DFT results

LAK on r2SCAN geometries run on amorphous In-Ga-Zn oxide (In:Ga:Zn = 2:3:1), O atom (bonded to 1 In and 2 Ga; 2.77 Å from the defect) at an O vacancy (charge 0; the missing O was bonded to 1 In and 2 Ga; nearest metals Ga at 1.6 Å, Ga at 1.6 Å, In at 2.3 Å, Ga at 3.5 Å and Ga at 3.8 Å) (remark: such values missed their lab check; a learned potential made the glass; the sign means little, as η is near 1) finished: nuclear quadrupole coupling constant C_Q of ¹⁷O = 3.79 MHz
RPBE//r2SCAN+rVV10 run on α-cristobalite SiO2(101) surface with a coverage of 4.9 Cl/nm², etch step (*O)SiCl3 + HF(g) → *OH + SiCl3F(g) (HF breaking the last Si-O back bond; once the site has reacted with 2 HCl), 1.63 nm² cell (remark: not checked against measurements) finished: adsorption energy E_ads before reaction (negative = exothermic) = 0.25 eV, net energy change from isolated reactants to isolated products = -0.98 eV, energy of the separated products relative to the separated reactants for the best site found = -1.03 eV, ΔE_rxn from isolated reactants to adsorbed products (before desorption) = -0.65 eV, E_des of the gaseous product = -0.34 eV